Within DFT-PBEsol, Ge2SiC2 in C2/m is found to have a density of states N(E) averaged over approximately EF ± 0.2 eV of 0.233 states/eV per atom.
Within rVV10, RuCo2Ir2ZnGa2 in P4mm is found to have a density of states N(E) averaged over approximately EF ± 0.2 eV of 0.486 states/eV per atom, a spin polarization near EF of 27.81 % and a maximum site-projected spin moment of 1.567 μB.
Within r2SCAN+rVV10, Nb4CrOsB4 in P4/m is found to have a density of states N(E) averaged over approximately EF ± 0.2 eV of 0.442 states/eV per atom.
Within DFT-PBEsol, HfV3Ga2C2 in P3m1 is found to have a density of states N(E) averaged over approximately EF ± 0.2 eV of 0.524 states/eV per atom.